Calculated properties

We ran r2SCAN + T-matrix and Boltzmann transport on the Ta_{Zn} defect in ZnInGaO4 [R3m, no. 160] (ordered approximant, net defect charge +3 e, 1×10²⁶ defects/m³, e-ph scattering omitted) (remark: this method missed its lab check on dopants that give free carriers; the real, disordered material conducts heat much less well) and found that its mean phonon-defect scattering rate from the mass change alone (1.5 THz) is 3.6 ns⁻¹.